compound & symmetry & theory & remark & result \\
\hline
TbP5O14 & P21/c & r²SCAN & 4f levels left out & E_hull 0.0 meV per atom; ρ_calc 3.58 g/cm^3 \\
Ca3LaGe2 & Pmc21 & r²SCAN & - & μ_0M_s 0.066 T; spin polarisation at the Fermi level 82 % \\
palladium silver selenide (Pd3AgSe) & Pa-3 & r²SCAN & - & ΔHf -0.19 eV per atom \\
yttrium manganese ruthenium silicide (Y2Mn3RuSi4) & P-4m2 & r²SCAN & - & ΔHf -0.74 eV per atom \\
K2SbO2(PO4) & Pnma & r²SCAN & - & EFG tensor eigenvalue Vzz for Sb -12.6 ×10²¹ V/m²; asymmetry parameter of the electric field gradient at Sb 0.83; Sb quadrupolar coupling magnitude 165 MHz; highest ν_NQR(Sb) 44.9 MHz; EFG tensor eigenvalue Vzz for P -5.71 ×10²¹ V/m²; asymmetry parameter of the electric field gradient at P 0.76 \\
intermetallic Sr3Mg4Au4 & Immm & r²SCAN & - & N(EF) including spin-orbit coupling 0.46 per eV per atom \\
iron vanadium telluride (FeV5Te12) & P21/m & r2SCAN+rVV10 & - & magnetization M 0.51 μB per atom \\
intermetallic VZn13 & C2/m & r²SCAN & - & cell volume per atom 14.8 Å³/atom \\
sodium mercury bromide (Na4HgBr4) & I4/m & r2SCAN+rVV10 & - & mean atoms-in-molecules (AIM) charge on Na 0.87 e; mean atoms-in-molecules (AIM) charge on Hg -0.03 e; mean atoms-in-molecules (AIM) charge on Br -0.86 e \\
lithium beryllium aluminum telluride (LiBe2AlTe4) & I-42m & r2SCAN+rVV10 shifted to the HSE06 gap & - & direct-transition absorption onset at α = 1 × 10⁴ cm⁻¹ 3.55 eV; computed absorption edge offset above Eg 0.72 eV; direct-transition absorption onset at α = 10 × 10⁴ cm⁻¹ 3.91 eV; optical absorption coefficient for vertical transitions at a wavelength of 589 nm 0.00 per μm; photovoltaic efficiency limit of a 0.5 μm film from direct optical transitions 1.5 % \\
sodium yttrium copper phosphide (NaYCu2P2) & P-3m1 & r²SCAN & - & g(EF) 0.12 per eV per atom \\
intermetallic Ba3Pd2Bi4 & C2/m & r2SCAN+rVV10 & - & mean atoms-in-molecules (AIM) charge on Ba 1.21 e; mean atoms-in-molecules (AIM) charge on Pd -0.57 e; mean atoms-in-molecules (AIM) charge on Bi -0.63 e \\
intermetallic BaSr2Pt9 & R-3m & r²SCAN & - & cell volume per atom 19.6 Å³/atom \\
Ag3OsBr6Cl2 & C2/m & r2SCAN+rVV10 & - & ΔHf -0.40 eV per atom \\
ordered LaMg0.5Zn1.5Pt2 & P-4m2 & r²SCAN & - & lightness (L*) 77; CIELAB a* 4; CIELAB yellow-blue coordinate b* 7; chroma C* 8 \\
lithium actinium manganese oxide (LiAc3Mn2O9) & P-3m1 & r2SCAN+U & - & O 2p orbital occupancy per atom 4.8; VBM-referenced center of mass of the occupied O 2p partial DOS -2.02 eV \\
CoNiCuGe & F-43m & r²SCAN & - & Ge 4s orbital occupancy per atom 1.5; germanium 4s band centre (filled states only, Fermi level at zero) -10.10 eV; Ge 4p orbital occupancy per atom 3.3; germanium 4p band centre (filled states only, Fermi level at zero) -4.79 eV \\
CrN & Cmcm & r²SCAN & - & ΘCW -1130 K \\
aluminum rhodium oxide (AlRh2O6) & P42/mnm & r²SCAN & - & cell volume per atom 9.9 Å³/atom \\
C13H17ClN4O3 & P-1 & r2SCAN+rVV10 shifted to the HSE06 gap & - & refractive index n at 30° from [100] (λ = 589 nm) 1.60; refractive index at 28° from [001] at a wavelength of 589 nm 1.89; refractive index at 589 nm in a direction 14° from the b axis 2.10 \\
manganese iron fluoride (MnFe2F6) & P42/mnm & r2SCAN+U & - & K0 104 GPa \\
C26H32N2O8 & P-1 & r2SCAN+rVV10 shifted to the HSE06 gap & - & direct-transition absorption onset at α = 1 × 10⁴ cm⁻¹ 4.48 eV; computed absorption edge offset above Eg 0.22 eV; direct-transition absorption onset at α = 10 × 10⁴ cm⁻¹ 4.71 eV; optical absorption coefficient for vertical transitions at a wavelength of 589 nm 0.00 per μm; photovoltaic efficiency limit of a 0.5 μm film from direct optical transitions 0.0 % \\
intermetallic Mg4Pd5Ag & P4/mmm & r²SCAN & - & lightness (L*) 83; CIELAB a* 0.00; CIELAB yellow-blue coordinate b* 7; chroma C* 7 \\
Ba2LaV3O11 & P21/c & r2SCAN shifted to the HSE06 gap & - & b-axis refractive index at 589 nm 1.96; real part of the refractive index for E ∥ c at 589 nm 2.01; refractive index at 589 nm normal to the bc plane 2.03 \\